Calculated properties

HfNi2Si2 [I4/mmm], (100) surface, 5.6 Å film by DFT-PBEsol → work function φ 4.69 eV
CsCl-type LaHg, (110) slab, 8.3 Å film by DFT-PBEsol → work function φ 2.38 eV